First-principles data

The (100) face of Zr3NbBi (space group C2/m) (10.9 Å thick) was studied in HSE06, where its E_vac − E_F equals 3.5 eV.